Within r2SCAN with HSE06 band edges, a Cu vacancy defect in Cu₆Zn₃Sn₃Se₄S₈ (space group #8) (4b site (0.16, 0.25, 0.33), under growth conditions most favorable to the defect) is found to have an E_f(q = 0, E_F = E_VBM) of 0.84 eV and an E_f(q = -1, E_F = E_VBM) of 0.89 eV.

Within r2SCAN+rVV10 with HSE06 band edges, Zn vacancy in ZnTe (space group F-43m) (in the growth that favours it most) (remark: further charges may be stable) is found to have a defect formation energy at mid-gap of 0.22 eV.

Within r2SCAN, dilute-limit V incorporation in γ′-Cu₃Al (remark: it replaces Al) is found to have a solution enthalpy at the solid solubility limit of 0.81 eV, a volume change of 0.8 Å³ per solute atom and a solute magnetic moment of 1.9 Bohr magnetons.

The (110) surface of Mg2ZnSeS2 (space group Cmc21) (ending in MgZnSeS over Mg2S2, from the bulk band edges) was studied in HSE06, where its E_vac − E_VBM equals 6.98 eV.

Within PBE0, a Ga vacancy defect paired with Ca substituting for Ga in beta-gallium sesquioxide (space group #12) (remark: Ca_Ga–v_Ga(0) can rearrange into a lower defect; Ca_Ga–v_Ga can rearrange into a lower defect) is found to have a transition level ε(-1/0) measured from the VBM of 2.06 eV.

K on Ba's site in BaAg2MgV2O8 (space group P-3) was studied in r2SCAN with HSE06 band edges (remark: further charges may be stable), where its transition level ε(-1/0) measured from the VBM equals 0.89 eV and its transition level ε(-1/0) measured down from the CBM equals 3.53 eV.

A Mo vacancy defect in ordered MoSe₀.₅S₁.₅ (space group #156) (Wyckoff site 1b, x = 1/3, y = 2/3, z = 0.49) was studied in r2SCAN+rVV10 with HSE06 band edges, where its transition level ε(0/+1) measured from the VBM equals 0.05 eV, its transition level ε(0/+1) measured down from the CBM equals 1.12 eV, its transition level ε(-1/0) measured from the VBM equals 0.57 eV, its transition level ε(-1/0) measured down from the CBM equals 0.60 eV, its transition level ε(-2/-1) measured from the VBM equals 1.05 eV and its transition level ε(-2/-1) measured down from the CBM equals 0.12 eV.

Interstitial H in Mg2Sn2As3P (space group C2) was studied in r2SCAN+rVV10 with HSE06 band edges, where its transition level ε(-1/+1) measured from the VBM equals 1.14 eV and its transition level ε(-1/+1) measured down from the CBM equals 0.35 eV.